PET-OMAD-S+D3(BJ) (machine-learned potential) predicts that ScAlN₂ (No. 156) has a formation energy per atom of -1.61 eV per atom.
PBE gives Hf₂SiC₃ (No. 8) (remark: doubtful: it includes the strain energy of another functional's geometry) a formation energy per atom of 0.30 eV per atom.